Calculated properties

We ran PBEsol ΔSCF on r²SCAN+rVV10 geometries on a Cl atom (in Cl2Ti; bonded to Ti, and to Mo of the surface) of reacted TiCl4 (split into Cl2Ti (on Mo and O) and 2 × Cl (on Mo)) on Mo(110)-(2×1)-O (θ = 1/2, 3-fold hollow sites) (surface coverage 0.89 nm⁻²) (remark: not checked against measurements; other products may be lower) and found that its Cl 2p3/2 binding energy shift relative to Cl bonded to Ti in gas-phase TiCl4 (work function of the adsorbate-free surface added) is -1.83 eV.